formula  space group  system  theory  remark  mean nearest-neighbour (NN) spacing [Å]  extent of the slab's atomic coordinates along the surface normal [Å]  separation of the closest pair of atoms [Å]
cubic AlRu2W(110)  Fm-3m  8.6 Å slab  DFT (r2SCAN)  -  2.553  6.868  2.494
tetragonal NiMn3(100)  I4/mmm  7.0 Å slab  DFT (PBEsol)  doubtful  2.407  5.351  2.383
triclinic ScSeS(010)  P-1  9.6 Å slab  hybrid DFT (HSE06)  -  2.455  7.524  2.377
tetragonal ZrLaAs(100)  P4/nmm  10.4 Å slab  DFT (r2SCAN)  -  2.939  8.572  2.818
tetragonal Fe2LuSi2(100)  I4/mmm  5.8 Å slab  DFT (PBEsol)  -  2.362  3.989  2.187
L21 GaCu2Sc(110)  -  10.8 Å slab  DFT (r2SCAN)  -  2.604  9.015  2.573
Ru3Co2Ni  P3m1  (11-20) surface, 7.9 Å film  DFT (PBEsol)  -  2.432  6.612  2.327
monoclinic AgPd4O8(110)  C2/m  5.2 Å slab  DFT (r2SCAN)  -  1.978  3.808  1.924